Computed values

Hf4SSe6Te (P3m1) / HSE06+D3(BJ) / density of states within about 0.4 eV of the Fermi level 0.131 states/eV per atom